First-principles data

Within rev-vdW-DF2, free-standing puckered GeSe ML with N at one Se site (remark: a carrier spreads over the cell; such values missed their lab check) is found to have a transition level above valence band (0/-1) of 0.32 eV, a transition level below conduction band (0/-1) of 0.87 eV and a transition level relative to the vacuum level (0/-1) of -4.39 eV.
The reaction O-[C2H6ClSi]* + MoO2Cl2 → O-MoOCl2(O[C2H6ClSi])* at a full inhibitor layer of dichlorodimethylsilane (bound by SiMe2Cl2 + H* → SiC2H6Cl* + HCl; 3.6 per nm²), less one molecule per cell, on amorphous Al2O3 with 7.2 OH per nm² (1.11 nm² cell, gas at 10 Pa) was studied in transition-state theory on HSE06-D3(BJ)//r2SCAN+rVV10 (remark: not checked against measurements; one patch of a glass that a learned potential made; the product can fall back, so it assumes a further step that takes 1 s; the slab has a lower form; with estimated vibrations), where its log10 of the net rate per site in s⁻¹, ignoring competing reactions (250 °C) equals -3.8, its log10 of the net rate per site in s⁻¹, ignoring competing reactions (400 °C) equals -5.4 and its log10 of the net rate per site in s⁻¹, ignoring competing reactions (550 °C) equals -7.0.
a freestanding (111)-oriented monoclinic HfO2 (P21/c) thin film with a thickness of 5 cation layers (surface peroxide formed by adding 1 O to each face of the 49 Å² cell) was studied in r2SCAN+rVV10 (remark: not checked against measurements; the k-mesh can miss a band edge), where its ionisation energy (mean of both faces) equals 6.69 eV, its electron affinity (mean of both faces) equals 2.87 eV and its theoretical band gap (counting any surface states) equals 3.82 eV.
Within harmonic transition-state theory on optB88-vdW//rev-vdW-DF2, the elementary step Al(CH3)3* + IrF6* → Al(CH3)3F* + IrF5* on Al/Ir-terminated IrAl(110) (remark: the same calculation in rev-vdW-DF2 missed its lab check on barriers; a bond is so stretched that an adsorbate may be little more than its pieces; the surface itself rearranges; the barrier may be far too high, as the path may not begin at the reactant's lowest pose; only an estimate, as no saddle converged) is found to have a log10 of the forward rate constant in s⁻¹ (200 °C, per site at unit coverages) of 1.3, a log10 of the forward rate constant in s⁻¹ (300 °C, per site at unit coverages) of 3.1 and a log10 of the forward rate constant in s⁻¹ (400 °C, per site at unit coverages) of 4.3.
cubic Ba-Bi compound Ba4Bi3 (space group I-43d, cubic) (DFT-r2SCAN optimised crystal structure) was studied in r2SCAN + SOC + Boltzmann transport with a constant mean free path (remark: the same calculation in r2SCAN missed its lab check; without dispersion, so weakly bound layers or chains may lie too far apart), where its apparent carrier density from the size of the mean Hall coefficient at 295 K equals 0.235 ×10²² cm⁻³ and its Hall mobility at 295 K per nm of mean free path equals 3.35 cm²/(V s).
Within optB88-vdW//rev-vdW-DF2, the reaction Mo(CH2CHCH2)Cp(CO)* → MoCp(CO)* + CH2CHCH2* on Mo(111) (remark: this method puts whole depositions too far uphill) is found to have a reaction energy (each species adsorbed separately) of -0.31 eV.
the reaction Ru(Me-amd)2* + O* → Ru(CH3NC(CH3)NCH2)(Me-amd)* + OH* on Ru(0001) (Me-amd: N,N'-dimethylacetamidinate) was studied in rev-vdW-DF2, where its C-H distance in the transition state (breaking bond) equals 1.45 Å, its H-O distance in the transition state (forming bond) equals 1.24 Å, its magnitude of the transition state's imaginary frequency (rigid slab) equals 1396 cm-1, its net Bader charge on the adsorbate in the transition state equals -1.51 e and its zero-point correction to the forward barrier equals -0.15 eV.
Within r2SCAN+rVV10, a free-standing (111) film of 3 cation layers cut from monoclinic (P21/c) Hf0.5Zr0.5O2 (Hf and Zr in alternate planes, in-plane lattice relaxed, with areas as cut, bare) (remark: not checked against measurements) is found to have an effective coordination number in cation layer 1 (counted from the surface, mean of both faces) of 5.6 and an effective coordination number in cation layer 2 (counted from the surface, mean of both faces) of 6.6.